Computed values

formula; symmetry; system; functional; remark; surface energy σ [J/m2]
Bi₂O₂S; Pnnm, #58; (100) surface plane, 5.7 Å slab; r2SCAN+rVV10; -; 0.79
FeIr2Rh; I4/mmm; (100) surface, 5.7 Å film; PBEsol; -; 3.14
ZnSeF; C2, #5; (100) surface plane, 13.6 Å slab; PBEsol; -; 0.37
Mn₂Ni₄Zn₃; C2/m, #12; (001) surface plane, 7.4 Å slab; AM05; doubtful: it includes the strain energy of another functional's geometry; 2.27
Ag₂Te₃; Immm, #71; (001) surface plane, 14.9 Å slab; MS-B86bl; doubtful: it includes the strain energy of another functional's geometry; 0.14
PdNi₂Sn₄; C2/m, #12; (110) surface plane, 7.8 Å slab; r2SCAN+rVV10; doubtful: it includes the strain energy of another functional's geometry; 1.32
Fe₃CoNi₆; P2₁/m, #11; (010) surface plane, 6.0 Å slab; MEAM (force field); -; 1.89
Ga₄NP₂As; P3m1, #156; (112̄0) surface plane, 7.4 Å slab; r²SCAN; doubtful: the reference from which the result counts may be unsound; 0.40
RhPdBi₄; P4/mmm, #123; (101) surface plane, 3.9 Å slab; HSE06; doubtful: it includes the strain energy of another functional's geometry; 0.45
Rb₂TiCl₄Br₂; I4/mmm, #139; (100) surface plane, 14.3 Å slab; MS-PBEl; doubtful: it includes the strain energy of another functional's geometry; 0.06
CaLa₄N₄; I4/m, #87; (101) surface plane, 8.9 Å slab; WC; doubtful: it includes the strain energy of another functional's geometry; 0.70
Mo₂Ru₅; R3̄m, #166; (101̄1) surface plane, 9.3 Å slab; r2SCAN+D3(BJ)-ATM+SOC; doubtful: it includes the strain energy of another functional's geometry; 3.03